| crystal | symmetry | system | functional | remark | result |
|---|---|---|---|---|---|
| intermetallic ZrSc3In2Al2 | I4mm | - | r2SCAN | - | D(E) averaged from about 0.4 eV below to about 0.4 eV above E_F 0.763 states/eV per atom; frequency of the highest optical mode at Γ in the computed cell 298.2 1/cm; ΔE_mix vs. P4/mmm Zr2InAl and P4/mmm Sc2InAl 12.79 meV atom⁻¹ |
| In3GaPSb3 | Amm2 | - | rev-vdW-DF2 | - | D(E) averaged from about 0.4 eV below to about 0.4 eV above E_F 0.141 states/eV per atom |
| Ti3GeN2 | P63/mmc | - | r2SCAN+SOC | - | D(E) averaged from about 0.4 eV below to about 0.4 eV above E_F 0.437 states/eV per atom |
| CsCl-type cobalt monosilicide | - | - | PBEsol+SOC | - | D(E) averaged from about 0.4 eV below to about 0.4 eV above E_F 0.692 states/eV per atom; maximum local spin moment 0.513 μ_B; largest orbital moment magnitude on any atom 0.013 μ_B |
| intermetallic MnFeAgAl3 | I4/mmm | - | SCAN+rVV10 | doubtful: the cell isn't fully relaxed | D(E) averaged from about 0.4 eV below to about 0.4 eV above E_F 0.398 states/eV per atom; spin polarisation in the vicinity of the Fermi level -23.75 %; maximum local spin moment 3.193 μ_B |
| intermetallic Zn3Ga | P-1 | - | HSE06 | - | D(E) averaged from about 0.4 eV below to about 0.4 eV above E_F 0.236 states/eV per atom |
| intermetallic VMo3Cu4Al4 | I4mm | P = 16 GPa | r2SCAN+SOC | - | D(E) averaged from about 0.4 eV below to about 0.4 eV above E_F 0.445 states/eV per atom |
| intermetallic Pt3Au6ZnHg2 | Cmm2 | - | r2SCAN | - | D(E) averaged from about 0.4 eV below to about 0.4 eV above E_F 0.299 states/eV per atom |